DFT results

PBEsol gives hexagonal magnesium titanium oxide Mg2Ti3O8 [#186] (-1.5% [0001] uniaxial strain) an average transverse strain of 0.281 %. WC gives FeNi5 [P-3m1] a total magnetic moment per atom of 0.97 Bohr magnetons per atom. PBEsol gives monoclinic La3Al3N2O6 [#8] (+3% axial strain along [010] at fixed cross-section) a m_h* (harmonic average over directions) of 3.704 m_e, a strain energy E_s of 8.165 meV/atom and a stress along the uniaxial loading direction (positive for tension) of 5.964 GPa. PBEsol predicts that tetragonal tungsten arsenide WAs [#109] has a density of 13.40 g/cm^3, a mean nearest-neighbor separation of 2.546 Å, a cell parameter a of 3.346 Å, a c lattice constant of 11.46 Å and an average distance from the W site to its 6 nearest neighbors of 2.547 Å. optB88-vdW predicts that monoclinic SiGe [#8] (under +4.5% shear between [010] and [001]) (remark: doubtful: the gap is so narrow that the bands may be inverted) has a m_h* (harmonic average over directions) of 0.122 m_e. PBE gives monoclinic GeSi5N8 [#6] (+2% [010] uniaxial strain) a stress along the uniaxial loading direction (positive for tension) of 8.790 GPa. PBE gives AlBNP [P3m1] (-1% biaxial strain in the (0001) plane) (remark: without LO-TO splitting) a maximum zone-center phonon frequency (no LO-TO splitting) of 835 cm-1. PBE predicts that chalcopyrite AgAlTe2 (ε_biax = +1.6% in the (001) plane, all other strains zero) (remark: doubtful) has a static ε_r of 11.3. PET-OMAD-S (machine-learned potential) predicts that Mn3Ir [P63/mmc] has a volume of 11.2 Å3/atom. r2SCAN predicts that Ti2MnIr [P4/mmm] (remark: doubtful: it includes the strain energy of another functional's geometry) has an enthalpy of formation of -0.68 eV/atom. LDA predicts that tetragonal barium mercury hydride Ba2HgH6 [#139] (remark: doubtful: the gap is so narrow that the bands may be crossed or inverted) has a calculated electronic band gap of 0.07 eV. CHGNet 0.3.0 (machine-learned potential) predicts that cubic yttrium ruthenium manganese oxide Y2RuMnO6 [#225] has a wavenumber of the lowest-lying optical phonon at the Brillouin zone centre (negative if imaginary) of -367.9 cm-1. vdW-DF-C09 gives orthorhombic rhenium ruthenium platinum silicide Re2RuPtSi2 [#31] (biaxially strained by +1.6% in the (010) plane) a DOS within ~0.4 eV of E_F of 0.600 states/eV per atom. PBE+D3(BJ) predicts that 1T-PtSe2 [P-3m1] (at 0.5 GPa) has a basal-plane ρλ of 26.12 10⁻¹⁶ Ω m² and a c-axis resistivity–mean free path product of 31.34 10⁻¹⁶ Ω m². HSEsol predicts that a two-dimensional structure of hafnium tin sulfide Hf3SnS8 has a calculated smallest valence-to-conduction band gap at the same k-point of 0.839 eV. vdW-DF-cx predicts that trigonal MoRhIr2 intermetallic [#156] has a DOS within ~0.2 eV of E_F of 0.904 states/eV per atom and a Fermi-surface average of v_F of 4.503 10⁵ m/s. PBEsol gives monoclinic scandium gallium aluminum nitride ScGaAl2N4 [#8] a volume of 11.6 Å3/atom. MACE-MPA-0 (machine-learned potential) gives Nb3CN2 [P-3m1] a Hill-averaged shear modulus G_H of 86.19 GPa, an aggregate Young's modulus Y (VRH) of 237.3 GPa, a C11 of 449.5 GPa, a C12 of 237.0 GPa, a C13 of 286.6 GPa and a C33 of 372.9 GPa. PW91 predicts that trigonal SnPb2CGe2 [#156] (remark: doubtful: it includes the strain energy of another functional's geometry) has an enthalpy of formation of 0.65 eV/atom. PBE predicts that Fe3Co2Mn [P4/mmm] has a volume of 11.4 Å3/atom. SevenNet-l3i5 (machine-learned potential) predicts that Sc2AlN3 [P-3m1] has a volume of 10.5 Å3/atom. MACE-MPA-0 (machine-learned potential) predicts that trigonal magnesium cadmium zinc oxide MgCdZnO3 [#156] has a volume of 13.8 Å3/atom. PBEsol predicts that Zr2W2C3 [R3m] has a DOS within ~0.2 eV of E_F of 0.436 states/eV per atom. LDA predicts that Mn4Sb3As [P-6m2] has a total magnetic moment per atom of 1.64 Bohr magnetons per atom. LAK gives NbMoCN [P3m1] (remark: doubtful: it includes the strain energy of another functional's geometry) an enthalpy of formation of -0.55 eV/atom. LDA predicts that orthorhombic yttrium scandium nitride YSc4N5 [#71] (biaxially strained by +3% in the (001) plane) has a calculated electronic band gap of 0.00 eV. PBE predicts that tetragonal ZrNbCN [#99] (-1.5% [001] uniaxial strain) has an average transverse strain of 0.223 %. SevenNet-0 (machine-learned potential) predicts that rhombohedral Al8AsP3Sb4 [#160] (+1% [11-20] uniaxial strain) has a strain energy E_s of 0.481 meV/atom and a stress along the uniaxial loading direction (positive for tension) of 0.619 GPa. r2SCAN gives tetragonal W2Al intermetallic [#136] (biaxially strained by +1% in the (110) plane) a DOS within ~0.4 eV of E_F of 0.504 states/eV per atom, a strain energy E_s of 4.443 meV/atom and a mean in-plane stress σ_∥ (positive = tensile) of 4.635 GPa. PBE0@PBE predicts that trigonal GeBi2Sb2Te7 [#156] (remark: doubtful: the step to a band edge, which was taken from another method's bands, may not hold here) has a calculated electronic band gap of 0.89 eV. SCAN predicts that tetragonal LaCrAsS [#129] has a DOS within ~0.2 eV of E_F of 0.188 states/eV per atom and a maximum site-projected spin moment of 3.423 μ_B. PBE predicts that In3GaAs3Sb [Pmm2] (remark: doubtful: it includes the strain energy of another functional's geometry) has an enthalpy of formation of -0.18 eV/atom.